Crystal & System & Functional & Remark & Result \\
\hline
isolated system of one neutral lithium atom and one neutral vanadium atom & ΔE = E$_{pair}$ − ΣE_atom, lowest electronic state identified & scalar-relativistic MP2 & not checked against measurements & interatomic potential at 0.07 Å 8781.1 eV; interatomic potential at 0.1 Å 5197.8 eV; interatomic potential at 0.125 Å 3665.9 eV; interatomic potential at 0.15 Å 2721.3 eV; interatomic potential at 0.2 Å 1639.0 eV; interatomic potential at 0.25 Å 1047.7 eV \\
isolated system of one neutral strontium atom and one neutral barium atom & ΔE = E$_{pair}$ − ΣE_atom, lowest electronic state identified & scalar-relativistic ωB97M-V & not checked against measurements & interatomic potential at 3.75 Å 0.393 eV \\
isolated system of one neutral vanadium atom and one neutral iridium atom & ΔE = E$_{pair}$ − ΣE_atom, lowest electronic state identified & scalar-relativistic LDA & not checked against measurements; lacks spin-orbit coupling, which matters here & interatomic potential at 1 Å 128.9 eV; interatomic potential at 1.1 Å 74.50 eV; interatomic potential at 1.2 Å 41.27 eV; interatomic potential at 1.3 Å 20.82 eV; interatomic potential at 1.4 Å 8.499 eV; interatomic potential at 1.5 Å 1.240 eV \\
isolated system of one neutral arsenic atom and one neutral hafnium atom & ΔE = E$_{pair}$ − ΣE_atom, lowest electronic state identified & scalar-relativistic r²SCAN & not checked against measurements; lacks spin-orbit coupling, which matters here & interatomic potential at 1 Å 182.7 eV; interatomic potential at 1.1 Å 115.5 eV; interatomic potential at 1.2 Å 73.65 eV; interatomic potential at 1.3 Å 47.48 eV; interatomic potential at 1.4 Å 30.37 eV; interatomic potential at 1.5 Å 18.81 eV \\